Computed values

gaseous TePh2, name: diphenyltellurium / binary-encounter-Bethe (BEB) theory on Hartree-Fock orbitals with an ωB97M-V threshold (remark: not checked against measurements) / electron-impact TICS at 8 eV: 0.206 Å² / electron-impact TICS at 10 eV: 1.30 Å² / electron-impact TICS at 12 eV: 3.41 Å² / electron-impact TICS at 15 eV: 6.86 Å² / electron-impact TICS at 20 eV: 13.0 Å² / electron-impact TICS at 30 eV: 21.8 Å²
gaseous ZrH2F, name: fluorodihydridozirconium / binary-encounter-Bethe (BEB) theory on G0W0 levels//ωB97X-D3(BJ) (remark: not checked against measurements) / electron-impact TICS at 8 eV: 0.0256 Å² / electron-impact TICS at 10 eV: 0.283 Å² / electron-impact TICS at 12 eV: 0.831 Å² / electron-impact TICS at 15 eV: 1.93 Å² / electron-impact TICS at 20 eV: 3.65 Å² / electron-impact TICS at 30 eV: 5.61 Å²